Simulation summary

monoclinic Ni2AlB2 (P2/m, No. 10) was studied in r²SCAN, where its density of states within about 0.4 eV of the Fermi level equals 0.238 states/eV per atom.

Within r²SCAN, a neutral Sr-on-Ba antisite defect in trigonal ordered Ba0.5Sr0.5PdZn (P-3m1, No. 164) (24-atom supercell) is found to have a density of states within about 0.4 eV of the Fermi level of 0.400 states/eV per atom.